DFT results

We ran HSE06 on P replacing C (P_C) (site 4 of 6) in orthorhombic Ta₄NbV₃C₈ in Pmm2, orthorhombic (1 in 16) and found that its density of states within about 0.4 eV of the Fermi level is 0.246 states/eV per atom.

We ran LDA on Co replacing Ni (CoNi) in monoclinic Ti₃Ni₂Si₄ in C2/m, monoclinic (1 in 8) and found that its density of states within about 0.4 eV of the Fermi level is 0.587 states/eV per atom.

We ran HSE06 on cubic Li₄HfTi₃Rh₄Pb₄ in P-43m, cubic and found that its formation energy is -0.59 eV per atom.

We ran PBEsol on a neutral La-on-Zn antisite defect (LaZn) in tetragonal LaZnGa₃ in I4mm, tetragonal (25-atom cell, from the pure elements) and found that its formation energy is 2.77 eV.